Calculated properties

BaLaAgS3 (space group Cmcm) | DFT-r2SCAN | lowest Γ-point phonon frequency excluding acoustic modes (imaginary reported as negative) 48.26 1/cm
ordered CdS0.2Se0.4Te0.4 (space group R3m) | DFT-r2SCAN | lowest Γ-point phonon frequency excluding acoustic modes (imaginary reported as negative) 21.12 1/cm | lattice thermal conductivity (κ_xx + κ_yy + κ_zz)/3 at room temperature 4.011 W/m-K | κ_L perpendicular to c at room temperature 4.191 W/m-K | orientation-averaged phonon thermal conductivity at room temperature for isotopically pure material 4.063 W/m-K